Calculated properties

With r²SCAN+rVV10, we obtain for LiCl (lithium chloride) (P6₃mc) a net spin moment of 0.0 μB per atom.
With r²SCAN+rVV10, we obtain for ZnHfN₂ (P3m1) a net spin moment of 0.0 μB per atom.
With r²SCAN+rVV10, we obtain for PtSeS (P3m1) a net spin moment of 0.0 μB per atom.
With r²SCAN, we obtain for SrAu (Pm-3m) a net spin moment of 0.0 μB per atom.